Calculated properties

crystal  symmetry  case  theory  remark  result
zirconium boride  P6/mmm  diffusion of interstitial Cr  r2SCAN meta-GGA  -  Bader charge on Cr at the saddle point 0.12 e; transition-state chromium magnetic moment 0.59 Bohr magnetons; saddle-point relaxation volume 18.7 Å^3; shortest Cr-B interatomic distance at the saddle point 1.90 Å; shortest Cr-Zr interatomic distance at the saddle point 1.96 Å
Os  P63/mmc  Cr migration by the vacancy mechanism, on Os's site, paired with a vacancy of Os  r2SCAN meta-GGA  -  Bader charge on Cr at the saddle point 0.92 e; transition-state chromium magnetic moment 1.27 Bohr magnetons; saddle-point relaxation volume -3.2 Å^3; shortest Cr-Os interatomic distance at the saddle point 2.38 Å
niobium diboride  P6/mmm  Cr diffusion by exchange with a vacancy, occupying the Nb lattice site, associated with a missing Nb atom  r2SCAN meta-GGA  -  net atomic charge of Cr from Bader analysis, lowest-energy state 1.10 e; magnetic moment of the chromium atom in the minimum-energy configuration 2.73 Bohr magnetons; defect-induced volume change upon relaxation, lowest-energy state -6.9 Å^3; nearest chromium-boron separation in the lowest-energy state 2.41 Å; nearest chromium-niobium separation in the lowest-energy state 3.10 Å
hydroxylated α-Al2O3(0001), with 15.3 bridging OH per nm²  -  Cr atom (in C5CrO5; bonded to 5 C, and to O of the surface) of the adsorbed product of the step Cr(CO)6 → Cr(CO)5* + CO, coverage 0.73 per nm²  r2SCAN on r2SCAN+rVV10 geometries  the product may have lower forms  ground-state q_Bader(Cr) 1.25 e; q_Bader(Cr) with the core hole (hole charge included) 1.06 e; increase in the adsorbate's Bader electron population with the core hole (an overestimate of the charge transfer) 0.17
NbSi2  P6222  Cr on Si's site  r2SCAN meta-GGA  -  Bader charge on Cr 0.49 e; Cr magnetic moment 2.92 Bohr magnetons; defect relaxation volume 3.9 Å^3; minimum Cr-Si distance 2.55 Å; minimum Cr-Nb distance 2.69 Å
dinickel silicide  Pnma  Cr-for-Si substitution (Cr_Si)  r2SCAN meta-GGA  -  Bader charge on Cr 0.82 e; Cr magnetic moment 2.92 Bohr magnetons; defect relaxation volume 2.9 Å^3; minimum Cr-Ni distance 2.39 Å; minimum Cr-Si distance 2.90 Å
Au  Fm-3m  Cr migration by the vacancy mechanism, on Au's site, paired with a vacancy of Au  r2SCAN meta-GGA  -  Bader charge on Cr at the saddle point 1.00 e; transition-state chromium magnetic moment 4.01 Bohr magnetons; saddle-point relaxation volume -5.0 Å^3; shortest Cr-Au interatomic distance at the saddle point 2.66 Å
divanadium nitride  P3̄1m  Cr interstitial (Crᵢ)  r2SCAN meta-GGA  -  Bader charge on Cr -0.74 e; Cr magnetic moment 0 Bohr magnetons; defect relaxation volume 13.7 Å^3; minimum Cr-V distance 1.95 Å
niobium mononitride  P6̄m2  Cr diffusion by exchange with a vacancy, occupying the Nb lattice site, associated with a missing Nb atom  r2SCAN meta-GGA  -  Bader charge on Cr at the saddle point 1.15 e; transition-state chromium magnetic moment 2.58 Bohr magnetons; saddle-point relaxation volume -4.0 Å^3; shortest Cr-N interatomic distance at the saddle point 2.13 Å; shortest Cr-Nb interatomic distance at the saddle point 2.73 Å